Simulation summary

When Y5As2O10Br in C2/m is calculated with DFT-r2SCAN, the ΔEf is -3.1 eV/atom.
When Ta2O3(SeO3)2 in P21/c is calculated with DFT-HSE06, the calculated band gap is 4.7 eV.
When Rb2NaYCl6 in P21/c is calculated with r²SCAN+rVV10, the formation energy relative to the convex hull is 0.0 meV atom⁻¹, the cohesive energy Ec is 3.99 eV/atom and the theoretical density is 2.85 g/cm3.
When Fe2WO6 in Pbcn is calculated with r²SCAN+U, the elastic stiffness constant C44 is 92.9 GPa, the elastic stiffness constant C55 is 112 GPa and the elastic stiffness constant C66 is 63.9 GPa.
We ran DFT-r2SCAN on ScCrCo2Sb2 in Pmn21 and found that its d ln μ/d ln V of the magnetic moment μ is 2.21 and its bulk modulus B is 96.3 GPa.
We ran DFT-r2SCAN on Mg5MnS6 in C2/m and found that its effective mass of electrons at an angle of 3° to the crystallographic c axis is 1.5 mₑ, its effective mass of electrons along the crystallographic b axis is 2.3 mₑ and its me* (3° from a*) is 4.0 mₑ.
When Hf2AlSi3 in Amm2 is calculated with DFT-r2SCAN, the interband ε2 averaged over 800–2500 nm is 28.
We ran DFT-r2SCAN on Sr2Au4In3Ga in P-4m2 and found that its absorption cross section per particle volume (C_abs/V) for a small sphere immersed in water, 400 to 700 nm is 27 μm²/μm³ and its absorption cross section per particle volume (C_abs/V) for a small sphere immersed in water, 700 to 1350 nm is 4.0 μm²/μm³.
We ran DFT-r2SCAN on Y6Fe2Sb in Immm and found that its V/N is 26 Å^3/atom.
When C24H32CuN8O4S2 in P-1 is calculated with r²SCAN+rVV10, the fully spin-polarised energy range at the top of the valence band is 0.04 eV and the energy of the other spin channel's band edge above the conduction band minimum is 1.34 eV.
We ran DFT-r2SCAN on Sr2GaSi in Amm2 and found that its spectral width of the indefinite-permittivity range is 0.32 eV and its interband ε2 averaged over 800–2500 nm is 8.1.
We ran r²SCAN+rVV10 on Bi2SbSe3 in P-3m1 and found that its bulk elastic modulus is 35 GPa.